Computed values

According to rev-vdW-DF2//r²SCAN+rVV10, the etch step (*GeH)(*Si)2SiH + Cl2(g) → (*Si)2SiHCl + *GeHCl (Cl2 breaking the Si-Ge dimer bond) on Si0.5Ge0.5(100)-(2×1), with one H on each dimer atom (at the Si that starts bonded to H at 1.49, Si at 2.35, Si at 2.36 and Ge at 2.46 Å, whose 2.46 Å bond breaks, 1.22 nm² cell) (remark: r2SCAN+rVV10 missed its lab check on barriers; a lower path may exist; for an etchant aimed at that atom, though a free one may go elsewhere; one random arrangement of the alloy; the molecule's second half may instead land elsewhere or escape) has a reverse barrier of 2.96 eV. According to r²SCAN+rVV10, the etch step CH3Cl(g) → CH3 (on 3 Co) + Cl (on 3 Co) (CH3Cl breaking its C-Cl bond) on clean (0001) surface of cobalt (0.84 nm² supercell) (remark: not checked against measurements; a higher saddle may lie on the way; the saddle covers only a later part of the step; the saddle covers only part of the step; the saddle may be that of another motion) has a reverse barrier of 0.36 eV. At the LC-ωPBE level, a Si dangling bond (backed by three Si, a centre of the Pb family) near the interface of SiO2 on Si0.75Ge0.25(110) pseudomorphic to Si (0.9 Å into the Si0.75Ge0.25 from interface 1, total charge 0, reaction: Si• + H2S → Si-SH + H) (remark: one path at one site in one model; the bonds that change differ from those named; the released atom ends up bonded, not free; the products have a lower arrangement; not checked against measurements) shows a reverse barrier of 0.86 eV. At the rev-vdW-DF2//r²SCAN+rVV10 level, the reaction Al(CH3)3(g) → Al(CH3)2* + CH3* (dissociative adsorption; Al(CH3)2 goes to the Ga rest atom and CH3 to the Ga adatom) at an adatom and the nearest rest atom (bare Ga and bare Ga) on clean GaN(0001)-(2×2) with Ga adatoms (1.05 nm² supercell) (remark: r2SCAN+rVV10 missed its lab check on barriers; a higher saddle may lie on the way; the saddle covers only a later part of the step; the saddle covers only part of the step) shows a reverse barrier of 0.27 eV.